Calculations on the recoil ejection of N from the surface of Cl-modified TiN(100) (N → 3 Cl, 2.8 per nm²), initially bare (outward normal impulse on the nitrogen atom, bound to the surface via 4 titanium neighbors and recessed 2.65 Å from the highest atom, recoil energy 11.79 eV, one trajectory in a 0.71 nm² cell at 0 K) with r2SCAN molecular dynamics yield a restoring force on the nitrogen atom at t = 4.3 fs of 3.96 eV/Å, a restoring force on the nitrogen atom at t = 9.02 fs of 6.26 eV/Å, a restoring force on the nitrogen atom at t = 13.7 fs of 5.27 eV/Å, a restoring force on the nitrogen atom at t = 20.72 fs of 3.37 eV/Å, a restoring force on the nitrogen atom at t = 29.36 fs of 2.69 eV/Å and a restoring force on the nitrogen atom at t = 44.13 fs of 1.01 eV/Å.
Calculations on the recoil ejection of N from the surface of unsupported monolayer h-BN (20.66 eV primary knock-on atom N in the topmost position, 3 N–B bonds to the slab, directed along the normal toward vacuum, 4.06 nm² cell, 0 K, one simulation) with r2SCAN molecular dynamics yield a restoring force on the nitrogen atom at t = 40.11 fs of 0.66 eV/Å and a restoring force on the nitrogen atom at t = 51.81 fs of 0.25 eV/Å.